DFT results

Ag2AlIn (Pmm2, #25); PET-OMAD-S (machine-learned potential); mixing enthalpy with respect to P-6m2 AgAl and P-6m2 AgIn: 28.72 meV atom⁻¹